Computed values

interstitial C at the Σ27 35.4° asymmetric GB (1 -4 1)/(-11 -4 5) in fcc Cu, position 22 in the MLIP stability order of 65 sites (most stable = 1), coverage of 1.23 solute atoms per nm² / DFT (r2SCAN) (remark: not checked against measurements) / segregation energy relative to the most stable bulk Cu site (negative = bound) -0.68 eV
hydroxylated wurtzite ZnO(0001), with 5.6 bridging OH per nm², Cl atom (in BCl; bonded to B) of reacted BCl3 (split into BCl (on O) and 2 × Cl (on Zn)), coverage 0.92 per nm² / r²SCAN+rVV10 (remark: the slab has an unscreened polarization field; other products may be lower) / d(Cl–B) 1.79 Å / height h above the top non-H atom of the adsorbate-free slab 3.0 Å
displacement of 2 H<sub>2</sub>O from aqueous [In(C<sub>2</sub>H<sub>7</sub>NO)(H<sub>2</sub>O)<sub>4</sub>]³⁺ by one C<sub>2</sub>H<sub>7</sub>NO to form [In(C<sub>2</sub>H<sub>7</sub>NO)<sub>2</sub>(H<sub>2</sub>O)<sub>2</sub>]³⁺, ligand, in any protonation state: ethanolamine / PBE0-D3(BJ)/SMD//B3LYP-D4 with no outer waters (remark: the same calculation in ωB97M-V/SMD missed its lab check; the method's mean absolute error on like measurements is 8.8 log units) / decadic logarithm of the complexation constant at 25 °C 8.8
Al<sub>2</sub>Ti [#65], Ti self-interstitial, a < b setting / DFT (PBEsol) (remark: not checked against measurements) / effective energy of formation of the defect at 300 °C, stoichiometric crystal 4.17 eV
organosilicate glass (SiCOH) with two methyl groups to three Si (modelled as Si27C18O45H54), reaction Si-O + H2O → Si-OH + H-O of one molecule with one Si-O bond, at one 1.63 Å bond picked as typical, with the attacked Si bonded to 3 O and 1 C, and the leaving O to 2 Si at an angle of 145° to the bond / r²SCAN on r²SCAN+rVV10 geometries (remark: the same calculation in r2SCAN+rVV10 missed its lab check on reaction energies; the glass is a bond-switching model) / energy of the product minus that of the free molecule plus the empty glass 0.11 eV
TiN(111), with a full layer of O in the places of the next N, and H on one O in three, reaction O-H* + RuCpEt(CO)2 → O-RuEt(CO)2* + CpH (RuCpEt(CO)2 = dicarbonyl(cyclopentadienyl)(ethyl)ruthenium), 0.93 nm² cell / rev-vdW-DF2//r²SCAN+rVV10 (remark: not checked against measurements) / net reaction energy with reactants and products at infinite separation 0.05 eV
gaseous ZnEt(NEtMe), name: ethyl(ethylmethylamido)zinc / r²SCAN-D4//ωB97X-D3(BJ) (remark: not checked against measurements) / vertical IP 7.20 eV / AIE 7.00 eV
the reaction MoO(NH)(OH)Cl2* → Mo(NH)(OH)Cl2* + O* on Mo/N-terminated β-Mo2N(001) / RPBE//rev-vdW-DF2 (remark: this method puts whole depositions too far uphill; the program warned about an electronic state) / reaction energy with each species adsorbed separately 0.12 eV
HfF4(100), reaction Hf(HCOO)* + 3 F* → Hf vacancy + HfF3(HCOO)(g) at a top Hf atom (originally bonded to 6 F), 1.52 nm² cell / ωB97M-V//r²SCAN+rVV10 (remark: not checked against measurements) / E<sub>des</sub> of the etch product 4.40 eV
SiCl* ⟶ Cl* + Si* dissociation on the Si-terminated (110) facet of Mo<sub>5</sub>Si<sub>3</sub> / rev-vdW-DF2 (remark: this method missed its lab check; the saddle is mainly another motion than the bond's breaking) / forward barrier E<sub>a</sub>,fwd, referenced to the adsorbed reactant 0.93 eV
amorphous In-Ga oxide (In:Ga = 2:1), O atom (bonded to 2 In and 1 Ga; 2.83 Å from the defect) (the higher in coupling of 2 such) at an O vacancy (charge 0; the missing O was bonded to 3 In and 1 Ga; nearest metals In at 1.7 Å, In at 2.0 Å, Ga at 2.2 Å, In at 2.7 Å and Ga at 3.3 Å) / DFT (r2SCAN) (remark: such values missed their lab check; a learned potential made the glass; includes a lasting rearrangement of the glass) / ¹⁷O quadrupole coupling constant (C_Q) 5.29 MHz / quadrupolar asymmetry 0.26
ferroelectric t-KNbO<sub>3</sub>(001) (P4mm) between (001)-oriented iridium plates with no voltage across them, 17 cation planes thick, ending in KO, fcc Ir strained to fit the film, abrupt single-domain model / r²SCAN+rVV10 (remark: not checked against measurements; carriers spilled into the film in r2SCAN+rVV10, so barriers and fields reflect a pinned band edge, not the interface) / normal component of the electric field within the film (negative if directed against the polarisation) -1.8 MV/cm
dissociative electron ionisation of an isolated C<sub>2</sub>HF<sub>5</sub> molecule into CHF<sub>2</sub>CF<sub>2</sub>⁺, atomic fluorine and 2 outgoing electrons, parent molecule: pentafluoroethane / B2GP-PLYP-D3(BJ)//ωB97X-D3(BJ) (remark: this method's mean absolute error is over its lab check's limit) / thermodynamic threshold energy at 0 K 14.19 eV
O⁻ + PtCl2⁺ ion-pair channel of gas-phase PtOCl2 under electron impact / PBE0-D3(BJ)//ωB97X-D3(BJ) (remark: not checked against measurements; a ground state's spin is unsure) / thermodynamic threshold energy at 0 K 11.55 eV
amorphous SiO<sub>2</sub> with 4.1 OH/nm², reaction O-H* + HfCp(NMe2)3 → O-Hf(C5H5)(NMe2)2* + HNMe2 (HfCp(NMe2)3 = (cyclopentadienyl)tris(dimethylamido)hafnium) at a full inhibitor layer of butyl(dimethylamino)dimethylsilane (bound by SiMe2(nBu)(NMe2) + H* → SiC6H15* + C2H7N; 2.1 per nm²), less one molecule per cell,, surface cell area 1.45 nm² / rev-vdW-DF2//r²SCAN+rVV10 (remark: not checked against measurements; an unconfirmed saddle; one patch of a glass that a learned potential made; the slab has a lower form) / ΔE<sub>TS</sub> (vs. separated reactants) -0.82 eV / barrier height measured from the adsorbed state 0.13 eV / E<sub>TS</sub>(inhibited) − E<sub>TS</sub>(uninhibited), each at its best site 0.64 eV
amorphous Al<sub>2</sub>O<sub>3</sub> with 7.2 OH/nm², reaction FC6H4NH2 → C6H5FN* + H* (by N-H scission), surface cell area 1.11 nm² / r²SCAN+rVV10 (remark: not checked against measurements; one patch of a glass that a learned potential made; the slab has a lower form) / E(adsorbed products) − E(separated reactants) -0.45 eV
Mg/Nb co-substituted wurtzite GaN with cation-site fractions of 4.17% Mg and 2.08% Nb, unstressed, disorder represented by a single Ga<sub>45</sub>Mg<sub>2</sub>NbN<sub>48</sub> quasirandom cell / DFT (LDA) (remark: not checked against measurements) / cell parameter a 3.166 Å / lattice constant c 5.148 Å
bcc Mo Σ7(321)[-111] symmetric tilt GB with Si solute, substituted for Mo, areal solute concentration 1.08 atoms/nm² / PBEsol + Landauer transport (remark: the same calculation in r2SCAN missed its lab check on pure metals' clean boundaries; may not be converged) / added area-specific resistance vs. the undoped boundary 0.077 fΩ m² / RA product 0.816 fΩ m² / electron reflection coefficient R (mean) 50.1 % / G/A (Landauer) 0.6147 ×10¹⁵ S/m²
process Nb(O)H3(g) + e⁻ → Nb(O)H2(g) + H⁺(g) + 2e⁻ / ωB97M-V//ωB97X-D3(BJ) (remark: not checked against measurements) / thermodynamic threshold energy at 0 K 16.35 eV
MgAl<sub>2</sub>O<sub>4</sub> spinel [#227], Cl incorporated on the O sublattice, Δμ<sub>i</sub> = 0 for all elements, relative to the elemental phases / r²SCAN with HSE06 band edges (remark: not converged with the cell's size; not checked against measurements) / formation energy for E<sub>F</sub> in the middle of the band gap 4.02 eV / most stable charge state with the Fermi level at midgap 1 e
atomic Si overlayer on NiSi<sub>2</sub>(111), Si-terminated surface, supercell area of 1.15 nm² / rev-vdW-DF2 (remark: lies above a mixture of thinner and denser layers in rev-vdW-DF2) / eΦ at an adsorbate coverage of 5.2 per nm² 4.81 eV / layer-averaged Bader charge of the adsorbates at a surface density of 5.2 nm⁻² 0.08 e / eΦ at an adsorbate coverage of 10.4 per nm² 4.80 eV / layer-averaged Bader charge of the adsorbates at a surface density of 10.4 nm⁻² 0.06 e / eΦ at an adsorbate coverage of 13.0 per nm² 4.69 eV / layer-averaged Bader charge of the adsorbates at a surface density of 13.0 nm⁻² 0.05 e
Si, As-vacancy complex, charge 0, spin 1/2, about Cs symmetry, nucleus: Si with 3 Si at 2.34 Å, with the most spin / hybrid DFT (HSE06) (remark: the isotropic part lacks core polarization) / ²⁹Si isotropic hyperfine coupling constant -314 MHz / ²⁹Si dipolar hyperfine coupling T (A∥ = a<sub>iso</sub> + 2T) -57.2 MHz
reaction Ru(CH3)Cp(CO)2* → Ru(CH3)(CO)2* + (Cp)* on Ru(0001) / rev-vdW-DF2 (remark: it probably has a faster way to split; DFT didn't follow the whole path) / transition-state Ru–C bond length for the bond being broken 2.17 Å / imaginary frequency of the transition state (magnitude, rigid slab) 60 cm^-1 / net Bader charge of the adsorbate at the transition state -0.79 e / ZPE correction to the forward barrier -0.08 eV
MoP<sub>4</sub> [#15], geometry optimized at the r²SCAN level, axis convention a < c < b / PBEsol + Boltzmann transport with a constant mean free path (remark: the same calculation in r2SCAN missed its lab check; a component's sign depends on the scattering that is assumed) / orientationally averaged weak-field ordinary Hall coefficient at 295 K -24.4 ×10⁻¹⁰ m³/C